Simulation summary

Task: estimate the r²SCAN + SOC result for holes in K3SbS4 (Cmc21).
Answer: thermopower at 600 K for a doping level of 1e+18 cm⁻³ 733 μV/K, thermopower at 600 K for a doping level of 1e+19 cm⁻³ 535 μV/K, thermopower at 600 K for a doping level of 1e+20 cm⁻³ 339 μV/K and thermopower at 600 K for a doping level of 1e+21 cm⁻³ 154 μV/K

Task: estimate the HSE06 result for tetragonal AgHoTe₂ (P4̄2₁m, no. 113).
Answer: undoped electrical conductivity over relaxation time at 900 K 0.00093 ×10¹⁸ per Ω m s

Q: What does r2SCAN give for trigonal VCaTeO₆ (P3̄1c, no. 163)?
A: The u_rms,∥c(O, 298 K) is 0.091 angstrom and the rms thermal displacement of O atoms normal to the c axis at 298 K is 0.092 angstrom.

Q: What does r2SCAN give for cubic Mo₄GaS₈ (remark: has imaginary modes; without LO-TO splitting)?
A: The highest-frequency Γ mode without LO–TO splitting is 471 cm-1.

Q: What does r²SCAN+rVV10 give for trigonal GaBaSb (P3m1, no. 156) (for T = 600 K)?
A: The frequency at which the normalised accumulated lattice thermal conductivity reaches 50% is 53 cm-1 and the frequency at which the normalised accumulated lattice thermal conductivity reaches 90% is 89 cm-1.

Task: estimate the r²SCAN and HSE06 result for CuUO4 (P21/c).
Answer: frequency of the highest polar LO mode 852 cm-1

Q: What does r2SCAN give for stillwellite-type BaBAsO₅?
A: The dimensionless Fröhlich coupling strength for electrons is 2.94, the E_b (electron polaron) is 154 meV, the polaron-renormalized electron effective mass is 0.99 m_0 and the averaged LO-phonon energy E_LO is 50 meV.

Task: estimate the r²SCAN+U result for rhombohedral MnCa₄F₁₀ (R3̄m, no. 166).
Answer: u_rms,∥c(Ca, 298 K) 0.080 angstrom, rms thermal displacement of Ca atoms normal to the c axis at 298 K 0.078 angstrom, u_rms,∥c(Mn, 298 K) 0.083 angstrom, rms thermal displacement of Mn atoms normal to the c axis at 298 K 0.104 angstrom, u_rms,∥c(F, 298 K) 0.098 angstrom and rms thermal displacement of F atoms normal to the c axis at 298 K 0.104 angstrom

Q: What does r²SCAN + SOC give for free holes in orthorhombic Ag₃N₅O₆ (Cmc2₁, no. 36)?
A: The maximum PF/τ at room temperature is 13 ×10¹⁰ W/(m K² s), the maximum PF/τ at 600 K is 19 ×10¹⁰ W/(m K² s) and the maximum PF/τ at 900 K is 18 ×10¹⁰ W/(m K² s).

Q: What does r²SCAN + SOC give for free holes in orthorhombic strontium pyrotantalate (Cmcm, no. 63)?
A: The maximum PF/τ at room temperature is 12 ×10¹⁰ W/(m K² s), the maximum PF/τ at 600 K is 25 ×10¹⁰ W/(m K² s) and the maximum PF/τ at 900 K is 35 ×10¹⁰ W/(m K² s).

Task: estimate the r2SCAN result for rhombohedral RuSr₃LiO₆ (R3̄c, no. 167).
Answer: E_f -2.46 eV atom⁻¹

Task: estimate the r²SCAN and HSE06 result for monoclinic Y₅Gd₁₁O₂₄ (C2, no. 5).
Answer: frequency of the highest polar LO mode 603 cm-1

Task: estimate the r2SCAN result for orthorhombic SnPdS (Pca2₁, no. 29) (for T = 600 K).
Answer: κ_ph ∥ a 5.4 W/m·K, κ_ph ∥ b 4.7 W/m·K and κ_lat (c axis) 6.4 W/m·K

Task: estimate the HSE06 result for the B 1s level in CrB-type tantalum monoboride.
Answer: BE relative to E_F 188.22 eV

Task: estimate the r²SCAN+rVV10 result for monoclinic SnTiO₃ (P2₁/m, no. 11) (for T = 300 K).
Answer: frequency at which the normalised accumulated lattice thermal conductivity reaches 50% 54 cm-1 and frequency at which the normalised accumulated lattice thermal conductivity reaches 90% 311 cm-1

Task: estimate the r2SCAN result for rhombohedral Nb₂Ba₄TeO₁₂ (R3m, no. 160) (for T = 600 K).
Answer: intragranular κ_lat along the a axis (grain size 100 nm) 1.5 W/m·K, intragranular κ_lat along the b axis (grain size 100 nm) 1.5 W/m·K and lattice thermal conductivity κ_L of an individual 100 nm crystallite along the c axis 1.0 W/m·K